According to DFT-r2SCAN, an O atom (neighbours Ga at 1.90 Å (which has 4 O), In at 2.13 Å (5 O), In at 2.14 Å (5 O); 2.67 Å from the defect) at an O vacancy (charge 0; the missing O was bonded to 1 In, 1 Ga and 1 Zn; nearest metals In at 1.8 Å, Zn at 1.9 Å, Ga at 2.3 Å, In at 2.9 Å and In at 3.5 Å) in amorphous InGaZnO4 (remark: not checked against measurements; a learned potential made the glass; with the core hole its sign may differ) has an initial-state O 1s core-level shift (CLS) from the mean O binding energy in the defect-free film of 0.46 eV and an initial-state O 1s core-level binding energy shift relative to the same atom in the defect-free structure of 0.58 eV.